Computed values

## NiCuAl₄ in #12
hybrid DFT (HSE06) results
density of states within about 0.2 eV of the Fermi level: 0.284 states/eV per atom

## ZnHfNbC in P2/m, on the lattice of MgHfNbC
DFT (r2SCAN) results
elastic Debye temperature: 328.9 K